compound & case & theory & remark & theoretical mean energy of the majority-spin C p level in the gap above the valence band edge [eV] & theoretical lowest energy of the majority-spin C p-like state in the forbidden gap, measured from the valence-band maximum [eV] & theoretical upper edge of the majority-spin carbon p level in the band gap above the valence-band maximum [eV] & majority-spin C p gap-state occupancy [%] & percentage of the majority-spin C p in-gap level residing on the C atom [%] \\
\hline
C-substituted cubic BN (F-43m) ([C] = 1.3×10²¹ cm⁻³, 1.56% of B sites) & periodic impurity array (q = 0), undoped r2SCAN latt. params., site sym. 3m, w/o SOC & r2SCAN meta-GGA & not checked against measurements & 3.38 & 3.18 & 3.46 & 100 & 45 \\